- Ge2PbC3 [P3m1], neutral Ge vacancy (site 1 of 2), 24-atom cell: r2SCAN meta-GGA density of states within about 0.4 eV of the Fermi energy 0.131 states/eV per atom
- NiZnAl4 [I422, tetragonal], Cu_{Ni} center, 1 in 4: DFT-LDA density of states within about 0.4 eV of the Fermi energy 0.352 states/eV per atom
- CuHf2Sb3 [P-4m2, tetragonal], Pt_{Cu} center, 1 in 4: DFT (PBE) density of states within about 0.4 eV of the Fermi energy 0.528 states/eV per atom
- Sn2Si [Imma, orthorhombic], Al_{Sn} center (next to 4 Sn), 1 in 20: MS2 density of states within about 0.4 eV of the Fermi energy 0.129 states/eV per atom